alpha-UO3 (P-3m1) by PBEsol -> energy relative to the P212121 structure 3.53 meV/atom